Computed values

At the r²SCAN level, a (001)-oriented surface of lanthanum orthoantimonate (C2/c, monoclinic) (4.1 Å slab) shows an EA of 2.89 eV. At the r²SCAN level, a (010)-oriented surface of Mg2Zn3SSe4 (Cm, monoclinic) (6.0 Å slab) shows an EA of 3.23 eV. According to MS2, a (010)-oriented surface of Al5As2Sb3 (Cm, monoclinic) (8.4 Å slab) has an EA of 4.16 eV. At the DFT-LDA level, a 2D slab of BiSb2GaSe6 shows an EA of 4.89 eV.